First-principles data

HgRhF₆ (R-3, #148)
functional: DFT (r2SCAN)
mean Bader basin volume V_Bader of Hg: 18.2 Å3
mean Bader basin volume V_Bader of Rh: 10.4 Å3
mean Bader basin volume V_Bader of F: 13.9 Å3

V₄ZnGeC₂ (P-6m2, #187)
functional: DFT (r2SCAN)
mean Bader basin volume V_Bader of V: 9.4 Å3
mean Bader basin volume V_Bader of Zn: 17.6 Å3
mean Bader basin volume V_Bader of Ge: 18.0 Å3
mean Bader basin volume V_Bader of C: 10.7 Å3

Ba20RhRu11O48 (Pm)
functional: DFT (r2SCAN)
mean Bader basin volume V_Bader of Ba: 23.8 Å3
mean Bader basin volume V_Bader of Rh: 11.1 Å3
mean Bader basin volume V_Bader of Ru: 9.9 Å3
mean Bader basin volume V_Bader of O: 13.9 Å3

CsMgAuS₂ (Cmme, #67)
functional: r2SCAN+rVV10
mean Bader basin volume V_Bader of Cs: 36.0 Å3
mean Bader basin volume V_Bader of Mg: 6.0 Å3
mean Bader basin volume V_Bader of Au: 26.4 Å3
mean Bader basin volume V_Bader of S: 32.0 Å3

AgF (Pmmn)
functional: DFT (r2SCAN)
mean Bader basin volume V_Bader of Ag: 16.9 Å3
mean Bader basin volume V_Bader of F: 11.7 Å3

CuGaRhO₄ (P4₁22, #91)
functional: r2SCAN+U
mean Bader basin volume V_Bader of Cu: 11.3 Å3
mean Bader basin volume V_Bader of Ga: 6.9 Å3
mean Bader basin volume V_Bader of Rh: 11.4 Å3
mean Bader basin volume V_Bader of O: 11.0 Å3

Ra₂Cu₂PaSe₅ (C2/m, #12)
functional: r2SCAN+rVV10
mean Bader basin volume V_Bader of Ra: 30.2 Å3
mean Bader basin volume V_Bader of Cu: 14.6 Å3
mean Bader basin volume V_Bader of Pa: 21.1 Å3
mean Bader basin volume V_Bader of Se: 31.6 Å3

Sc₂AgAl₂ (C2/m, #12)
functional: DFT (r2SCAN)
mean Bader basin volume V_Bader of Sc: 13.0 Å3
mean Bader basin volume V_Bader of Ag: 28.1 Å3
mean Bader basin volume V_Bader of Al: 22.2 Å3

Ca5In2 (Ibam)
functional: DFT (r2SCAN)
mean Bader basin volume V_Bader of Ca: 18.7 Å3
mean Bader basin volume V_Bader of In: 69.5 Å3

Ag₄Zn₃ (P6/mmm, #191)
functional: DFT (r2SCAN)
mean Bader basin volume V_Bader of Ag: 18.1 Å3
mean Bader basin volume V_Bader of Zn: 13.4 Å3

LaScAu4Al2 (R-3m)
functional: DFT (r2SCAN)
mean Bader basin volume V_Bader of La: 21.8 Å3
mean Bader basin volume V_Bader of Sc: 10.1 Å3
mean Bader basin volume V_Bader of Au: 27.1 Å3
mean Bader basin volume V_Bader of Al: 10.1 Å3

AmCm₃Zr₄O₁₄ (R-3m, #166)
functional: DFT (r2SCAN)
mean Bader basin volume V_Bader of Am: 17.6 Å3
⟨V_Bader⟩(Cm): 17.1 Å3
mean Bader basin volume V_Bader of Zr: 10.1 Å3
mean Bader basin volume V_Bader of O: 13.9 Å3

Ca₂LaNbO₆ (R3, #146)
functional: DFT (r2SCAN)
mean Bader basin volume V_Bader of Ca: 12.1 Å3
mean Bader basin volume V_Bader of La: 19.1 Å3
mean Bader basin volume V_Bader of Nb: 9.3 Å3
mean Bader basin volume V_Bader of O: 15.2 Å3

Ti2Ni3In2 (R-3m)
functional: DFT (r2SCAN)
mean Bader basin volume V_Bader of Ti: 10.4 Å3
mean Bader basin volume V_Bader of Ni: 15.7 Å3
mean Bader basin volume V_Bader of In: 20.9 Å3

ScCo4In (P63mc)
functional: DFT (r2SCAN)
mean Bader basin volume V_Bader of Sc: 10.4 Å3
mean Bader basin volume V_Bader of Co: 13.7 Å3
mean Bader basin volume V_Bader of In: 17.8 Å3

TiCuZn (P-62m)
functional: DFT (r2SCAN)
mean Bader basin volume V_Bader of Ti: 11.0 Å3
mean Bader basin volume V_Bader of Cu: 15.7 Å3
mean Bader basin volume V_Bader of Zn: 15.1 Å3

Zr₆ON (R32, #155)
functional: DFT (r2SCAN)
mean Bader basin volume V_Bader of Zr: 20.4 Å3
mean Bader basin volume V_Bader of O: 10.4 Å3
mean Bader basin volume V_Bader of N: 12.0 Å3

Ba₄MgSi₂N₆ (Fddd, #70)
functional: DFT (r2SCAN)
mean Bader basin volume V_Bader of Ba: 25.1 Å3
mean Bader basin volume V_Bader of Mg: 6.7 Å3
mean Bader basin volume V_Bader of Si: 3.5 Å3
mean Bader basin volume V_Bader of N: 19.1 Å3

Ba₄Co₃NbO₁₂ (P1, #1)
functional: r2SCAN+U
mean Bader basin volume V_Bader of Ba: 21.3 Å3
mean Bader basin volume V_Bader of Co: 6.9 Å3
mean Bader basin volume V_Bader of Nb: 8.9 Å3
mean Bader basin volume V_Bader of O: 11.9 Å3

LaRuIn (C2/m)
functional: DFT (r2SCAN)
mean Bader basin volume V_Bader of La: 22.9 Å3
mean Bader basin volume V_Bader of Ru: 23.6 Å3
mean Bader basin volume V_Bader of In: 24.6 Å3

Zn₂P₂Se₆ (zinc phosphorus triselenide) (C2/m, #12)
functional: r2SCAN+rVV10
mean Bader basin volume V_Bader of Zn: 12.4 Å3
mean Bader basin volume V_Bader of P: 14.6 Å3
mean Bader basin volume V_Bader of Se: 29.3 Å3

Sr₈Pd₃Ag₂ (Cmmm, #65)
functional: DFT (r2SCAN)
mean Bader basin volume V_Bader of Sr: 24.8 Å3
mean Bader basin volume V_Bader of Pd: 43.9 Å3
mean Bader basin volume V_Bader of Ag: 55.6 Å3

Ca₂MnO₄ (dicalcium manganate) (I4₁/acd, #142)
functional: r2SCAN+U
mean Bader basin volume V_Bader of Ca: 11.5 Å3
mean Bader basin volume V_Bader of Mn: 6.4 Å3
mean Bader basin volume V_Bader of O: 12.8 Å3

RbIO₃ (rubidium iodate) (R3m, #160)
functional: DFT (r2SCAN)
mean Bader basin volume V_Bader of Rb: 26.0 Å3
mean Bader basin volume V_Bader of I: 15.9 Å3
mean Bader basin volume V_Bader of O: 17.3 Å3

C₈N₂F₄ (P2₁2₁2₁, #19)
functional: r2SCAN+rVV10
mean Bader basin volume V_Bader of C: 8.6 Å3
mean Bader basin volume V_Bader of N: 22.2 Å3
mean Bader basin volume V_Bader of F: 15.2 Å3

Cs₂PaI₈ (C2/m, #12)
functional: r2SCAN+rVV10
mean Bader basin volume V_Bader of Cs: 40.7 Å3
mean Bader basin volume V_Bader of Pa: 21.0 Å3
mean Bader basin volume V_Bader of I: 51.9 Å3

Rh₂Zn₂Si (P4/mbm, #127)
functional: DFT (r2SCAN)
mean Bader basin volume V_Bader of Rh: 18.2 Å3
mean Bader basin volume V_Bader of Zn: 12.4 Å3
mean Bader basin volume V_Bader of Si: 11.4 Å3

Na₄Np₃TaN₈ (R-3m, #166)
functional: DFT (r2SCAN)
mean Bader basin volume V_Bader of Na: 8.7 Å3
mean Bader basin volume V_Bader of Np: 16.2 Å3
mean Bader basin volume V_Bader of Ta: 10.8 Å3
mean Bader basin volume V_Bader of N: 16.2 Å3

Cd₂OBrF (C2/m, #12)
functional: DFT (r2SCAN)
mean Bader basin volume V_Bader of Cd: 16.4 Å3
mean Bader basin volume V_Bader of O: 15.1 Å3
mean Bader basin volume V_Bader of Br: 31.2 Å3
mean Bader basin volume V_Bader of F: 12.9 Å3

LaAgSe₂ (P2₁/c, #14)
functional: r2SCAN+rVV10
mean Bader basin volume V_Bader of Ag: 19.7 Å3
mean Bader basin volume V_Bader of La: 21.7 Å3
mean Bader basin volume V_Bader of Se: 29.1 Å3

NASICON-type TlTi₂(PO₄)₃
functional: DFT (r2SCAN)
mean Bader basin volume V_Bader of Tl: 28.8 Å3
mean Bader basin volume V_Bader of Ti: 6.8 Å3
mean Bader basin volume V_Bader of P: 2.7 Å3
mean Bader basin volume V_Bader of O: 15.4 Å3

BaPt₂Al (R-3m, #166)
functional: DFT (r2SCAN)
mean Bader basin volume V_Bader of Ba: 27.1 Å3
mean Bader basin volume V_Bader of Pt: 29.3 Å3
mean Bader basin volume V_Bader of Al: 8.4 Å3